{"compound": "pristine W(110)", "system": "reaction MoF6 → MoF5* + F* at a full inhibitor layer of (dimethylamino)trimethylsilane (bound by SiMe3(NMe2) → SiC5H14N* + ½ H2; 2.0 per nm²), lateral cell area: 1.48 nm²", "method": "optB88-vdW//r2SCAN+rVV10", "remark": "not checked against measurements; an unconfirmed saddle; the inhibitors move aside, over an unknown barrier", "ΔETS (vs. separated reactants) [eV]": -3.19, "increase in TS energy caused by the inhibitor, relative to the uninhibited surface, each at its best site [eV]": -0.49}
{"compound": "clean TiN(100) surface", "system": "reaction LaCp3 → La(C5H5)2* + C5H5* (LaCp3 = tris(cyclopentadienyl)lanthanum) at a full inhibitor layer of aniline (bound by aniline → C6H6N* + ½ H2; 4.5 per nm²), lateral cell area: 1.78 nm²", "method": "optB88-vdW//r2SCAN+rVV10", "remark": "not checked against measurements; a surface atom is drawn up, over an unknown barrier; from a constrained structure, not a true saddle", "ΔETS (vs. separated reactants) [eV]": 6.98, "increase in TS energy caused by the inhibitor, relative to the uninhibited surface, each at its best site [eV]": 7.81}